Calculations on Na5Cd4ReO10 in C2/m (start: HSE06) with derived from G0W0 from HSE06 yield a band gap increase from HSE06 to G0W0 of 0.67 eV.
Calculations on KTlBiF6 in Pc, monoclinic with derived from G0W0 from HSE06 yield a band gap increase from HSE06 to G0W0 of 2.10 eV.
Calculations on In3As5F12 in Cc, monoclinic (start: HSE06) with derived from G0W0 from HSE06 yield a band gap increase from HSE06 to G0W0 of 1.69 eV.
Calculations on In3As4Br9 in R3m, rhombohedral (start: HSE06) with derived from G0W0 from HSE06 yield a band gap increase from HSE06 to G0W0 of 0.86 eV.